crystal & symmetry & method & total magnetic moment per atom [μ_B/atom] \\
\hline
orthorhombic NaSi(CN2)N & Pbca, no. 61 & DFT-r2SCAN & 0.00 \\
cubic Cd2V2O7 (cadmium pyrovanadate) & Fd-3m, no. 227 & r2SCAN+rVV10 & 0.00 \\
hexagonal Ac2Th5Si12 & P6/mmm, no. 191 & r2SCAN+rVV10 & 0.00 \\
AuCu3-type LuPd3 & - & DFT-r2SCAN & 0.00 \\